Q: What does r²SCAN give for the NaY(PO4)F (110) surface (space group C2/m) (terminated by F over O, from the bulk band edges)?
A: The EA is 0.65 eV.

Q: What does r2SCAN+rVV10 give for the Ba2SiTe2S2 (10-4) surface (space group P21/m) (terminated by Ba0.5Te0.5 (out of Ba2SiTe2S2) over a half-occupied layer of Ba2SiTe2S2, Ba1.5SiTe1.5S2 (out of Ba2SiTe2S2) and Ba2SiTe2S2, from the bulk band edges)?
A: The EA is 1.72 eV.

Task: estimate the r²SCAN result for the HgBeS2 (110) surface (space group I-42d) (terminated by S over HgBe, from the bulk band edges).
Answer: EA 4.22 eV

Task: estimate the r2SCAN+rVV10 result for the ordered Hg0.4Cd0.4Zn0.2Se (001) surface (space group I-4m2) (terminated by a half-occupied layer of Hg over Se and Hg, from the bulk band edges).
Answer: EA 5.09 eV

Task: estimate the HSE06 result for the ordered AgAlTe1.5S0.5 (11-1) surface (space group C2) (terminated by AlTe over Te, from the bulk band edges).
Answer: EA 3.66 eV

Q: What does HSE06 give for the LiNO3 (10-11) surface (space group R-3c) (terminated by a half-occupied layer of LiO2 over NO, from the bulk band edges)?
A: The EA is 3.58 eV.

Q: What does r2SCAN+rVV10 give for the GdOBr (001) surface (space group P4/nmm) (terminated by Br over Gd, from the bulk band edges)?
A: The EA is 3.14 eV.

Q: What does HSE06 give for the CaZnO2 (100) surface (space group Pnma) (terminated by O over CaZn, from the bulk band edges)?
A: The EA is 4.16 eV.

Task: estimate the HSE06 result for the Cu2MgO4 (211) surface (space group I41/a) (terminated by O over O and MgO, from the bulk band edges).
Answer: EA 5.73 eV

Task: estimate the HSE06 result for the ordered CdTe0.25Se0.75 (11-20) surface (space group R3m) (terminated by Cd4TeSe3 over Cd4TeSe3, from the bulk band edges).
Answer: EA 4.73 eV

Q: What does r²SCAN give for the CoAsS (001) surface (space group Pca21) (terminated by S over Co, from the bulk band edges)?
A: The EA is 4.55 eV.

Q: What does r²SCAN give for the Ta4Rh5Sb5 (120) surface (space group I-4) (terminated by Ta4Rh5Sb5 over Ta4Rh5Sb5, from the bulk band edges)?
A: The EA is 3.68 eV.

Task: estimate the r²SCAN result for the (001) surface of AgB4O6F (space group C2) (ending in F over B, from the bulk band edges).
Answer: EA 3.60 eV

Q: What does r2SCAN+U+rVV10 give for the C4H6Mn2O6 (010) surface (space group P21/c) (terminated by O (out of H2O) over 2 H (out of H2O), O, C, Mn, C, HO, HO, C, Mn, C, O, H2O, H2O and O, from the bulk band edges)?
A: The EA is 1.38 eV.

Q: What does r2SCAN+U give for the MnAlCrO4 spinel (110) surface (space group Imma) (terminated by a half-occupied layer of Mn over 2 O, from the bulk band edges)?
A: The EA is 2.19 eV.

Q: What does r²SCAN give for the ordered Mg0.5Zn0.5S (100) surface (space group P-4m2) (terminated by MgS over ZnS, from the bulk band edges)?
A: The EA is 3.00 eV.

Q: What does r²SCAN give for the SrHfV2O8 (001) surface (space group C2/m) (terminated by a half-occupied layer of Sr over O, from the bulk band edges)?
A: The EA is 2.25 eV.

Q: What does r²SCAN give for the InTa3O9 (10-2) surface (space group P21/m) (terminated by 2 O over 2 O and O, from the bulk band edges)?
A: The EA is 4.37 eV.

Q: What does r²SCAN give for the 1:2 ordered perovskite Ba3MgNb2O9 (10-10) surface (terminated by a half-occupied layer of BaMgO over 2 O, from the bulk band edges)?
A: The EA is 1.59 eV.

Task: estimate the HSE06 result for the ordered Hf0.5Zr0.5O2 (110) surface (space group Cmmm) (terminated by O over Zr, from the bulk band edges).
Answer: EA 3.28 eV

Task: estimate the r2SCAN+rVV10 result for the RhTe6Br3 (10-10) surface (space group R-3c) (terminated by Br over Te, Te, Te and RhBr, from the bulk band edges).
Answer: EA 4.79 eV

Task: estimate the HSE06 result for the inverse spinel Zn2SnO4 (110) surface (space group Imma) (terminated by a half-occupied layer of Zn over ZnSnO4, from the bulk band edges).
Answer: EA 4.15 eV
As measured, Zn2SnO4 (Fd-3m) has an electron affinity of 4.33 eV.

Q: What does HSE06 give for the Na2Cu5Si4O14 (010) surface (space group P-1) (terminated by Cu over CuO, from the bulk band edges)?
A: The EA is 3.03 eV.

Q: What does HSE06 give for the Cs2Al2As2O7 (110) surface (space group Imm2) (terminated by a half-occupied layer of CsO2 over As, from the bulk band edges)?
A: The EA is 1.35 eV.

Task: estimate the HSE06 result for the CaCTeO5 (111) surface (space group Pbca) (terminated by O over 3 O, from the bulk band edges).
Answer: EA 1.81 eV

Task: estimate the r2SCAN+rVV10 result for the C2H7N4NaO2 (110) surface (space group Pnma) (terminated by 2 H (out of H4N4) over H, HO (out of NaCHO2), C (out of CHN2), a half-occupied layer of H, HN2 (out of CHN2), NaCO (out of NaCHO2), H2N4 (out of H4N4) and H, from the bulk band edges).
Answer: EA 1.40 eV

Q: What does HSE06 give for the Mn3SiO4F2 (010) surface (space group Pnma) (terminated by Mn over F, from the bulk band edges)?
A: The EA is 1.75 eV.

Q: What does r²SCAN give for the (100) surface of SrS2 (space group I4/mcm) (ending in half a plane of Sr over S, from the bulk band edges)?
A: The EA is 2.08 eV.

Task: estimate the HSE06 result for the (010) surface of Sn7GeO16 (space group Immm) (ending in 4 O over Sn7GeO8, from the bulk band edges).
Answer: EA 6.13 eV

Task: estimate the r2SCAN+rVV10 result for the ordered Ga0.5Al0.5Sb (112) surface (space group P-4m2) (terminated by GaAlSb2 over GaAlSb2, from the bulk band edges).
Answer: EA 4.12 eV

Q: What does HSE06 give for the Cu(SCN)2 (100) surface (space group P-1) (terminated by S over C, from the bulk band edges)?
A: The EA is 4.83 eV.

Task: estimate the r²SCAN result for the (011) surface of CuGaSeS (space group I212121) (ending in S over Ga, from the bulk band edges).
Answer: EA 4.45 eV